Calculated properties

HSE06@PBE run on BaMgC2O6 in #166, started as R32 finished: calculated band gap Eg = 6.17 eV
optB88-vdW+U run on HfNbSnO6 in #44 finished: calculated band gap Eg = 0.00 eV